Computed values

At the DFT (LDA) level, a substitutional Br impurity at the S site (Br_S) in hexagonal TaWS2Se2 [P-6m2] (substituted fraction x = 1/8) shows a density of states within about 0.4 eV of the Fermi level of 0.429 states/eV per atom.
According to DFT (r2SCAN), Re7B3 [P63mc] has a density of states within about 0.4 eV of the Fermi level of 0.488 states/eV per atom.
According to DFT-PBE, a substitutional Cd impurity at the Na site (Cd_Na) in tetragonal NaGa4 [I4/mmm] (substituted fraction x = 1/5) has a density of states within about 0.4 eV of the Fermi level of 0.259 states/eV per atom.
According to optB88-vdW, a substitutional Hf impurity at the Ti site (Hf_Ti) in C54 TiSi2 (substituted fraction x = 1/12) has a density of states within about 0.4 eV of the Fermi level of 0.353 states/eV per atom.
At the DFT (r2SCAN) level, a substitutional Zn impurity at the Al site (Zn_Al) in tetragonal AlGaAs2 [P4/mmm] (substituted fraction x = 1/8) shows a density of states within about 0.4 eV of the Fermi level of 0.468 states/eV per atom.
According to DFT-PBEsol, Fe substituting for Ru in RuIr [P-6m2] (12.5% Fe) has a density of states within about 0.4 eV of the Fermi level of 0.951 states/eV per atom, a spin polarisation near the Fermi level of 4.58 %, a net spin moment of the cell of 2.387 μB and a largest spin moment on one atom of 2.277 μB.
According to rev-vdW-DF2, a substitutional W impurity at the Mo site (W_Mo) in orthorhombic TiMoSi4 [F222] (substituted fraction x = 1/6) has a density of states within about 0.4 eV of the Fermi level of 0.361 states/eV per atom.
At the DFT-PBEsol level, a neutral Cd vacancy (V_Cd) in rhombohedral CdFeO2 [R-3m] (supercell of 28 atoms) shows a density of states within about 0.4 eV of the Fermi level of 0.484 states/eV per atom, a spin polarisation near the Fermi level of -94.22 %, a net spin moment of the cell of 30.28 μB and a largest spin moment on one atom of 3.814 μB.